Calculated properties

We ran DFT-r2SCAN on Fe_Pd in Pd₂Si (P-62m) (lowest-energy inequivalent site) (remark: not checked against measurements) and found that its Fe impurity formation energy, referenced to bulk Fe and bulk Pd is 1.21 eV.